Simulation summary

According to PBE, Al2 Cu1 in P-3m1, #164 (+1.5% biaxial strain in the (11-20) plane) has a lowest optical phonon at the zone centre (negative if imaginary) of 146.5 cm⁻¹.
At the MACE-MPA-0 (machine-learned potential) level, In1 O3 Pd1 Rb1 in Imm2, #44 shows a lowest optical phonon at the zone centre (negative if imaginary) of -249.9 cm⁻¹.
At the PBEsol level, rhombohedral Ni3Se2 in R32 (-1.5% biaxial strain in the (0001) plane) shows a lowest optical phonon at the zone centre (negative if imaginary) of 159.3 cm⁻¹.
At the MACE-MPA-0 (machine-learned potential) level, CdCo2O3 in I-4m2 (remark: not the ground state) shows a lowest optical phonon at the zone centre (negative if imaginary) of 70.20 cm⁻¹.
According to LDA, MgZrO3 in P4mm has a lowest optical phonon at the zone centre (negative if imaginary) of 43.67 cm⁻¹, a mean electronic relative permittivity of 4.021, a long-wavelength refractive index (mean over directions) of 2.005 and a birefringence (extraordinary less ordinary index) of -0.005.
At the PBE level, a two-dimensional crystal of ordered PbS0.5Se0.5 (+2% uniaxial strain in its plane, at right angles to a shortest lattice vector) shows a lowest optical phonon at the zone centre (negative if imaginary) of 37.27 cm⁻¹.
According to Tersoff (force field), Ge1 Si2 in P-3m1, #164 (-2.4% uniaxial strain along [1-100]) has a lowest optical phonon at the zone centre (negative if imaginary) of 112.9 cm⁻¹.
According to SevenNet-0 (machine-learned potential), Au3 In1 O2 in Pmma, #51 has a lowest optical phonon at the zone centre (negative if imaginary) of 22.31 cm⁻¹.
According to PET-MAD-S 1.6 (machine-learned potential), GaAlP2 in R3m has a lowest optical phonon at the zone centre (negative if imaginary) of 94.02 cm⁻¹.
At the PBE level, SnMgSeTe in P3m1 (on the lattice of PbMgSeTe) shows a lowest optical phonon at the zone centre (negative if imaginary) of 32.81 cm⁻¹, a mean electronic relative permittivity of 8.003 and a long-wavelength refractive index (mean over directions) of 2.829.
According to LDA, Ta2NbN3 in R32 (-1.6% biaxial strain in the (10-10) plane) has a lowest optical phonon at the zone centre (negative if imaginary) of 225.0 cm⁻¹.
At the PBEsol level, Mo3 N4 Nb1 in P-6m2, #187 shows a lowest optical phonon at the zone centre (negative if imaginary) of 132.4 cm⁻¹.
At the PET-OMat-S (machine-learned potential) level, Al5PAs4 in R3m shows a lowest optical phonon at the zone centre (negative if imaginary) of 52.97 cm⁻¹.
According to MACE-MPA-0 (machine-learned potential), Hf2 K1 O6 Sc1 in C2/m, #12 has a lowest optical phonon at the zone centre (negative if imaginary) of -52.88 cm⁻¹.
At the SevenNet-l3i5 (machine-learned potential) level, Na1 O6 Sn2 Y1 in P4/mmm, #123 shows a lowest optical phonon at the zone centre (negative if imaginary) of -123.8 cm⁻¹.
According to PET-OMat-S (machine-learned potential), Cd1 Pb1 Se2 in P3m1, #156 has a lowest optical phonon at the zone centre (negative if imaginary) of 20.83 cm⁻¹.